Computed values

[DFT (r2SCAN)] Zn2In2NbN5 (Cmc21) (remark: the magnetic order is undecided): maximum local magnetic moment = 0.14 Bohr magnetons, magnetization = 0.02 T, absolute value of the spin polarization at E_F = 53 %